Calculated properties

r2SCAN+rVV10 gives the 121Sb Mössbauer spectrum of Cs2SbI5 in I4mm a Sb IS vs. InSb of -6.72 mm/s, a quadrupolar coupling constant at the Sb nucleus of 4.53 mm/s, a Sb-site V$_{zz}$ of -10.3 ×10²¹ V/m² and an antimony electric field gradient (EFG) asymmetry parameter of 0.00. r2SCAN+rVV10 gives Cl6 Eu2 Rb1 in P-31m an ω$_p$ of 0.22 eV, a root-mean-square Fermi velocity of 0.22 ×10⁵ m/s, a ρλ of 235 ×10⁻¹⁶ Ω m², an ω$_p$,min of 0.08 eV, a largest principal plasma frequency of 0.26 eV and an electrical resistivity times electron mean free path (ρ·λ) for transport along the best axis of 165 ×10⁻¹⁶ Ω m². r2SCAN gives Ag1 Al1 Pd2 in P4/mmm an enthalpy of formation of -0.6 eV atom⁻¹. r2SCAN predicts that I2 O6 Pb3 Se2 in C2/c has an enthalpy of formation of -1.0 eV atom⁻¹. r2SCAN+U predicts that Bi1 Cr2 Fe1 O8 in C2/m has a conduction-band effective mass at 11° from [101] of 0.92 m_0, an effective mass of electrons along the crystallographic b axis of 2.9 m_0 and a conduction-band effective mass at 7° from [10−1] of 5.1 m_0. r2SCAN gives SrCoZnGe2 in I-4m2 a density of states at the Fermi level of 0.26 per eV per atom. r2SCAN gives Au5 La4 Zn3 in Pm an average volume of lanthanum atoms by Bader partitioning of 22.2 Å³, an average volume of gold atoms by Bader partitioning of 27.2 Å³ and an average volume of zinc atoms by Bader partitioning of 17.9 Å³. r2SCAN predicts that Ta3Mn2Fe in P4/mmm has a real permittivity ε′ at 633 nm of 17 and an imaginary dielectric function ε$_2$(633 nm) of 31. r2SCAN predicts that Al2 Cu2 Ni2 Ti1 Zr1 in P-4m2 has a shear modulus G of 64.2 GPa, a tensile modulus of 170 GPa, a Poisson ratio of 0.32, a density ρ of 6.63 g/cc, a K of 158 GPa and an elastic anisotropy (universal index) of 0.71. r2SCAN gives Mg3Al in P63/mmc a V/N of 21 A^3/atom. r2SCAN predicts that Ga1 In1 Ti6 in P-6m2 has a closest Ti–Ti contact distance of 2.84 angstrom, a NN Ti–Ga separation of 2.88 angstrom and a NN Ti–In separation of 2.90 angstrom. r2SCAN+rVV10 gives Ba5P5I3 in C2/m a density of states at the Fermi level with spin-orbit coupling of 0.14 per eV per atom.